Computed values

Formula	Space group	Case	Method	Remark	Result
rutile GeO2	P42/mnm	vacancy of O, charge +1, spin 1/2, about C2v symmetry, nucleus: Ge with 5 O at 1.78 to 1.85 Å, 3.7 Å from the atom with the most spin	r²SCAN on HSE06 geometries	this charge is never the stable one; the isotropic part lacks core polarization	isotropic ⁷³Ge hyperfine coupling a -18.2 MHz; axial ⁷³Ge hyperfine coupling b (A∥ = a + 2b) -1.02 MHz
the aqueous cleavage of the Si-N bond of Si(NH2)3-NHSiH3 (a cluster model of silicon nitride) by HF with H3O⁺	-	3 further explicit waters, etchant at 1 mol/L, its parts already together, associative path	ωB97M-V/C-PCM//B3LYP-D4	this method missed its lab check; probably overstates the barrier, as another protonated group would leave first; another path, with a much lower barrier, may be taken instead; ωB97M-V's Si-N barriers are far below those from measured etch rates	Gibbs energy barrier at 25 °C (largest rise from the reactants or any minimum reached first) 55.1 kJ/mol; log10 of the Eyring rate per bond in s⁻¹ (25 °C, 1 mol/L of preassociated etchant) 3.1
Mo adatom on free-standing O-doped 1H-TaS₂ monolayer (one upper-face S replaced by O)	-	at its adsorption site for approach from above, sheet supercell of 48 atoms	rev-vdW-DF2	-	work function (on the atom's side) 5.63 eV
OH-terminated amorphous InGaZnO₄ (6.9 OH nm⁻²)	-	C atom (in C2H6Ga; bonded to 3 H and Ga; one of 2 alike) of reacted GaMe3 (split into C2H6Ga (on O) and CH3 (on Ga)), θ = 0.86 nm⁻²	PBEsol ΔSCF on r²SCAN+rVV10 geometries	its lab check passed, but had no case like this; one small patch, and a learned potential made the glass; the surface is metastable, as it has a lower form; other products may be lower	core-level C 1s binding energy (from the vacuum level of the adsorbate-free surface, calibrated to one measured line) 288.64 eV